Calculated properties

crystal & space group & case & functional & calculated band gap E$_g$ [eV] & experimental value \\
\hline
Ge$_2$Ru$_3$Ta & P4/mmm & uniaxial strain ∥ [001]: +1.6% & DFT (PBEsol) & 0.00 & - \\
As$_2$CSc$_2$Y$_2$ & I4/mmm & at the lattice parameters of Y$_2$Sc$_2$CSb$_2$ & DFT-LDA & 0.00 & - \\
AlZr$_3$ & P$\bar{6}$m2 & - & HSE06 hybrid DFT & 0.00 & AlZr3 (Pm-3m): band gap = 0 eV (a metal, no gap) \\
wurtzite InN & P63mc & +4.5% shear strain between [1-100] and [0001] & HSE06 hybrid DFT & 0.65 & unstrained InN (P63mc): band gap = 0.68 eV (300 K, direct) \\
PbZn4Se3Te2 & R3m & on the lattice of CdZn4Se3Te2 & HSE06 hybrid DFT & 1.32 & - \\
AlAs$_4$Ga$_3$ & R3m & - & PBE0 & 2.12 & Ga0.75Al0.25As (alloy, F-43m): band gap = 1.81 eV (film, 300 K, direct, reflectivity) \\
C$_2$CuGaTi$_4$ & P$\bar{6}$m2 & - & HSE06 hybrid DFT & 0.00 & - \\
TiW & Fd-3m & on the lattice of VW & DFT (PBEsol) & 0.00 & - \\
As$_2$Ga$_3$N$_2$Sb & P3m1 & - & r2SCAN meta-GGA & 0.00 & - \\
GeSi & Pmma & (010) in-plane biaxial strain of +3% & TASK & 0.35 & Si0.5Ge0.5 (alloy, amorphous): optical gap = 1.43 eV (film, hydrogenated a-Si,Ge:H, about 50 at.% Ge, magnetron sputtered, Tauc plot) \\
rhodium trifluoride & R$\bar{3}$c & - & HSE06 hybrid DFT & 3.14 & - \\
CdHg$_2$MgS$_4$ & P3m1 & - & HSE06 hybrid DFT & 1.32 & - \\
Rb6OTe2 & Fm-3m & - & HSE06 hybrid DFT & 2.09 & - \\
Zn2Mg2SeTe3 & R3m & -1% uniaxial strain along [11-20] & DFT (PBEsol) & 1.44 & - \\
AgCl$_4$K$_3$ & Cmmm & at the lattice parameters of K$_3$NaCl$_4$ & r2SCAN meta-GGA & 3.58 & - \\
Al2B3N5 & Imm2 & at 3 GPa & r2SCAN meta-GGA & 3.74 & - \\